Task: estimate the SevenNet-0 (machine-learned potential) result for Sr₂PbZrO₆ [Fm3̄m, cubic].
Answer: atomic volume 15.2 Å³/atom

Task: estimate the SCAN result for PCoO₃ [P4mm, tetragonal] (under 5 GPa).
Answer: near-Fermi-level density of states (DOS, window half-width ≈ 0.2 eV) 0.070 states/eV per atom

Q: What does DFT (LDA) give for SbFeO₃ [R3c, rhombohedral] (remark: not the ground state)?
A: The net magnetic moment μ is 0.89 Bohr magnetons per atom.

Task: estimate the PET-OMAD-S (machine-learned potential) result for In₃AlP₂As₂ [R3m, rhombohedral].
Answer: stiffness matrix element C44 25.42 GPa, Poisson's ratio (Hill) 0.297, theoretical Vickers hardness (H_v, empirical model) 4.398 GPa, polycrystalline longitudinal sound velocity 4.601 km/s, transverse acoustic velocity v_T in polycrystalline form 2.474 km/s and Debye temperature Θ_D from the average sound velocity 279.6 K

Q: What does DFT-r2SCAN give for V₂Nb₃Ta₂C₇ [R3m, rhombohedral]?
A: The cell length a is 3.117 angstrom, the length of lattice vector c is 52.89 angstrom, the density is 9.254 g cm⁻³, the mean nearest-neighbor separation is 2.179 angstrom, the minimum first-shell distance around Nb is 2.207 angstrom and the longest Nb–neighbour distance in the first coordination sphere is 2.248 angstrom.

Q: What does GFN1-xTB (tight binding) give for Mo3ReS8 [Imm2] (at 3 GPa) (remark: doubtful: it relaxed to a cell whose proportions differ from the given one's by over 8%)?
A: The calculated bandgap energy is 0.00 eV.

Task: estimate the DFT-PBEsol result for Si₄C₃Ge [Cm, monoclinic] (ε = -4.5% along [100], all other strain components zero).
Answer: mean nearest-neighbor separation 1.925 angstrom, minimum first-shell distance around Si 1.856 angstrom and longest Si–neighbour distance in the first coordination sphere 2.078 angstrom

Q: What does DFT-PBEsol give for Ga₂Al₅As₇ [C2, monoclinic] (C2 atomic arrangement with 52% mixed pairs)?
A: The ΔE_f is -0.39 eV/atom.

Q: What does DFT (LDA) give for CsRb₃I₂Br₂ [I4/mmm, tetragonal] (remark: without LO-TO splitting)?
A: The maximum zone-center phonon frequency (no LO-TO splitting) is 112 1/cm.

Q: What does optB88-vdW give for PbSi₅C₂Ge₄ [Pm, monoclinic] (remark: doubtful: it relaxed to a cell whose proportions differ from the given one's by over 8%)?
A: The atomic volume is 19.8 Å³/atom.

Q: What does DFT-PBEsol give for HgZn₂Se₃ [Immm, orthorhombic]?
A: The density is 7.867 g cm⁻³, the mean nearest-neighbor separation is 2.626 angstrom, the cell length a is 3.817 angstrom, the cell length b is 5.405 angstrom, the length of lattice vector c is 11.63 angstrom and the average Hg-site bond length (6 nearest neighbors) is 2.804 angstrom.

Task: estimate the DFT (LDA) result for GaYN₂ [P3m1, trigonal].
Answer: calculated bandgap energy 1.07 eV

Task: estimate the PBE0 result for Ga₄TeSeS₂ [P3m1, trigonal].
Answer: calculated bandgap energy 1.76 eV

Q: What does DFT (LDA) give for rock salt InSe?
A: The near-Fermi-level density of states (DOS, window half-width ≈ 0.2 eV) is 0.475 states/eV per atom and the ⟨v_F⟩ is 8.958 10⁵ m/s.

Q: What does DFT-PBEsol give for Sr₂HfNbO₆ [I4/m, tetragonal] (-2.25% (100) biaxial strain)?
A: The near-Fermi-level density of states (DOS, window half-width ≈ 0.2 eV) is 0.229 states/eV per atom, the energy difference ΔE with respect to the unstrained lattice is 14.98 meV atom⁻¹ and the average in-plane normal stress (+ tensile, − compressive) is -8.158 GPa.

Q: What does PET-MAD-S 1.6+D3(BJ) (machine-learned potential) give for In₃GaPAs₃ [Pm, monoclinic] (+2.4% (100) biaxial strain)?
A: The energy difference ΔE with respect to the unstrained lattice is 7.232 meV atom⁻¹ and the average in-plane normal stress (+ tensile, − compressive) is 1.839 GPa.